Ca2IrCuN (#123) by r2SCAN+SOC => mean density of states in a window of roughly ±0.4 eV centred on E_F 0.349 states/eV per atom
Ga4As3Bi (#215), Sb atom occupying a Bi lattice site (SbBi), substituted fraction x = 1/4 by PET-OMat-S (machine-learned potential) => ΔE_sub -0.6 eV